Computed values

| Compound | Symmetry | Case | Theory | Remark | Defect formation energy with E_F halfway between the VBM and CBM [eV] |
|---|---|---|---|---|---|
| K₂LiInAs₂ | #64 | oxygen dopant on an arsenic site (O_As), 8f position, fractional coordinates 0, 0.1, 0.23, synthesis conditions most favouring the defect | r²SCAN+rVV10 with HSE06 band edges | further charges may be stable | 1.65 |
| hexagonal cadmium selenide | - | selenium on the cadmium site (Se_Cd), at the allowed chemical potentials that minimize its formation energy | r²SCAN+rVV10 with HSE06 band edges | further charges may be stable | 1.47 |